Compound  Space group  Case  Method  Remark  Result  observed
Pd4Si  P4/nmm  -  HSE06  -  density of states within about 0.2 eV of the Fermi energy 0.251 states/eV per atom  -
trigonal Ir2SrO6  No. 162  uniaxially strained by +2.25% along [0001]  r2SCAN  -  density of states within about 0.2 eV of the Fermi energy 0.565 states/eV per atom; near-E_F spin polarization 44.89 %; highest spin magnetic moment among all atomic sites 0.600 μ_B; strain energy per atom 1.377 meV/atom; uniaxial stress (+ tensile, − compressive) 1.568 GPa  -
tetragonal Co2Ta3  No. 139  -  HSE06  -  density of states within about 0.2 eV of the Fermi energy 0.796 states/eV per atom  -
trigonal FeBaGeO6  No. 149  constrained to the BaRuGeO6 lattice  vdW-DF-C09  -  density of states within about 0.2 eV of the Fermi energy 0.571 states/eV per atom; near-E_F spin polarization 63.27 %; highest spin magnetic moment among all atomic sites 1.878 μ_B  -
tetragonal UGeSe  No. 139  -  LDA (VWN)  -  density of states within about 0.2 eV of the Fermi energy 1.810 states/eV per atom; near-E_F spin polarization 68.98 %; highest spin magnetic moment among all atomic sites 1.600 μ_B  ordered moment 0.3 μB (UGeTe type, for U)
tetragonal Cu8W  No. 139  -  HSE12s  -  density of states within about 0.2 eV of the Fermi energy 0.391 states/eV per atom  -
trigonal Hf3S2Se2Te2  No. 156  shear strain of +5.4% between the [1-100] and [0001] directions  MS2  -  density of states within about 0.2 eV of the Fermi energy 0.208 states/eV per atom  -
tetragonal NiFe2W  No. 123  -  r2SCAN  -  density of states within about 0.2 eV of the Fermi energy 0.516 states/eV per atom; mean Fermi speed 3.676 10⁵ m/s; near-E_F spin polarization -40.68 %; modulus of rigidity (Hill average) 93.29 GPa; VRH-averaged elastic modulus E 246.9 GPa; elastic stiffness coefficient c11 298.9 GPa  -
tetragonal PtRh5Co2  No. 139  -  LDA  -  density of states within about 0.2 eV of the Fermi energy 1.441 states/eV per atom; near-E_F spin polarization -3.88 %; highest spin magnetic moment among all atomic sites 1.739 μ_B  -
LaPdAuSn2  P4/nmm  +1.5% uniaxial strain along [110]  HSE06  -  density of states within about 0.2 eV of the Fermi energy 0.308 states/eV per atom  -
rhombohedral Sn3Pd4Hf  No. 166  -  r²SCAN-L  -  density of states within about 0.2 eV of the Fermi energy 0.454 states/eV per atom  -
cubic Laves phase Co2Y  -  -  LDA  -  density of states within about 0.2 eV of the Fermi energy 1.311 states/eV per atom; highest spin magnetic moment among all atomic sites 0.000 μ_B  -
cubic AlPtCuRu  No. 216  -  r2SCAN  doubtful  density of states within about 0.2 eV of the Fermi energy 0.834 states/eV per atom; highest spin magnetic moment among all atomic sites 0.856 μ_B  -
cubic RhTa  No. 221  -  MGGAC  -  density of states within about 0.2 eV of the Fermi energy 1.404 states/eV per atom; mean Fermi speed 4.415 10⁵ m/s  -
cubic GaCu2Ti  No. 225  -  LDA  -  density of states within about 0.2 eV of the Fermi energy 0.417 states/eV per atom; mean Fermi speed 5.011 10⁵ m/s  -
hexagonal AgK2  No. 191  -  SCAN+rVV10  -  density of states within about 0.2 eV of the Fermi energy 0.386 states/eV per atom; mean Fermi speed 6.678 10⁵ m/s  -
tetragonal Ta3Sb4  No. 139  -  PBEsol  -  density of states within about 0.2 eV of the Fermi energy 0.433 states/eV per atom  -
cubic ZnPdHf2  No. 225  -  rev-vdW-DF2  -  density of states within about 0.2 eV of the Fermi energy 1.247 states/eV per atom; mean Fermi speed 3.039 10⁵ m/s  -
hexagonal niobium monoselenide (NbSe)  No. 187  -  OFR2  -  density of states within about 0.2 eV of the Fermi energy 0.676 states/eV per atom; mean Fermi speed 4.973 10⁵ m/s  -
cubic RhCa3O6  No. 225  -  LDA  -  density of states within about 0.2 eV of the Fermi energy 0.711 states/eV per atom  -
tetragonal ZnCaSr4  No. 123  ε_biax = -1.2% in the (001) plane  PBEsol+D3(BJ)  -  density of states within about 0.2 eV of the Fermi energy 1.171 states/eV per atom  -
hexagonal Cd3Ru2Y  No. 191  -  r2SCAN  -  density of states within about 0.2 eV of the Fermi energy 0.968 states/eV per atom  -
MnAg5  Cmmm  -  LDA  -  density of states within about 0.2 eV of the Fermi energy 0.454 states/eV per atom; near-E_F spin polarization -34.74 %; highest spin magnetic moment among all atomic sites 3.921 μ_B  -
hexagonal AlPtCr  No. 194  -  vdW-DF-cx  not the ground state  density of states within about 0.2 eV of the Fermi energy 0.642 states/eV per atom; near-E_F spin polarization 20.69 %; highest spin magnetic moment among all atomic sites 3.114 μ_B  -
Ca6Cd2N  Fm-3m  +1% biaxial strain in the (111) plane  r2SCAN  -  density of states within about 0.2 eV of the Fermi energy 0.713 states/eV per atom; strain energy per atom 1.259 meV/atom; half-trace of the in-plane stress tensor (compression negative) 0.696 GPa  -
cubic SnIrCoMg  No. 216  constrained to the MgRuIrSn lattice  rSCAN  -  density of states within about 0.2 eV of the Fermi energy 0.458 states/eV per atom; mean Fermi speed 5.832 10⁵ m/s; near-E_F spin polarization -4.60 %; highest spin magnetic moment among all atomic sites 1.384 μ_B  -
tetragonal PtCaN  No. 131  constrained to the BaPtN lattice  r2SCAN  -  density of states within about 0.2 eV of the Fermi energy 0.301 states/eV per atom; modulus of rigidity (Hill average) 19.94 GPa; VRH-averaged elastic modulus E 52.90 GPa; elastic stiffness coefficient c11 183.9 GPa; elastic stiffness coefficient c12 62.48 GPa; elastic stiffness coefficient c13 2.51 GPa  -
orthorhombic Cd3MgSe3Te  No. 25  ε_biax = -1% in the (001) plane  SOGGA  -  density of states within about 0.2 eV of the Fermi energy 0.191 states/eV per atom; strain energy per atom 1.830 meV/atom; half-trace of the in-plane stress tensor (compression negative) -1.178 GPa  -
h-Al2Ti  -  -  r2SCAN  -  density of states within about 0.2 eV of the Fermi energy 0.404 states/eV per atom  -
CeIr2P2  I4/mmm  on the lattice of CeNi2P2  PBEsol  doubtful  density of states within about 0.2 eV of the Fermi energy 0.663 states/eV per atom  -
rhombohedral AuSbO2  No. 166  constrained to the InSbO2 lattice  MS0  -  density of states within about 0.2 eV of the Fermi energy 0.909 states/eV per atom; mean Fermi speed 3.328 10⁵ m/s  -
AuAl  Cmcm  -  r2SCAN  -  density of states within about 0.2 eV of the Fermi energy 0.247 states/eV per atom; mean Fermi speed 11.64 10⁵ m/s  -